Calculated properties

1. product complex for the gas-phase ligand-exchange reaction WBr5 + GeH4 → WHBr4 + GeH3Br, 2S+1 = 2: ωB97X-D3(BJ) Ge–Br distance (bond formed in the reaction) 2.34 Å, Mayer bond order of the Ge–Br bond formed in the reaction 0.87